Simulation summary

compound & symmetry & case & theory & remark & formation energy [eV] \\
\hline
MgCu2-type Fe$_{2}$Zr & - & neutral Zr-on-Fe antisite, 24-atom supercell, Fe-rich conditions & PET-OMat-S (machine-learned potential) & - & 2.47 \\
Mg3Y3AuAgCu & P3 & neutral Au-on-Y antisite, 27-atom cell, from the pure elements & DFT (PBEsol) & - & 0.92 \\
tetragonal CuIn2AsTe2 & #119 & neutral Te_As center, 30-atom simulation cell, with respect to the elemental phases & DFT (PBEsol) & - & 0.38 \\
tetragonal AlCu$_{3}$Y$_{2}$Zn$_{4}$ & P$\bar{4}$m2 & neutral Al-on-Y antisite, 40-atom cell, chemical potentials of the pure elements & SOGGA & doubtful: it includes the strain energy of another functional's geometry & 2.42 \\